Calculated properties

- hydroxylated monoclinic HfO2(001), with 7.6 bridging OH per nm², band of the antisymmetric Hf-O stretch of OH bonded to two Hf (3 modes per cell) at the reacting site before the step O-H* + (O)2HfCl2* → (O)3HfCl* + HCl (earlier: HfCl4 binds at O-H and loses Cl as HCl, then the grafted group loses Cl as HCl to another O-H; one surface proton had also moved), 1.1 nm² cell: DFT-PBEsol mean bond distance of the stretching bonds 2.144 angstrom